Calculated properties

## monoclinic HfO2 (P21/c), Nb on Hf's site next to a vacancy of O, on the O site with 4 Hf neighbours at a mean 2.20 Å, net spin 1 μB at charge -2 and 2 μB at charge -3, in a metastable form at charge -3
DD-r2SCAN results
remark: from an extrapolated curve; such barriers missed their lab check, and real ones can be far lower
Marcus electron-capture barrier, q = -2: 0.07 eV

## Si, scandium on a lattice site (ScSi), total magnetization (μB): 0 for q = +1, 1 for q = 0, metastable minimum for q = +1
HISS results
remark: from an extrapolated curve; such barriers missed their lab check, and real ones can be far lower
Marcus barrier for valence-band hole capture by the 0 charge state: 0.04 eV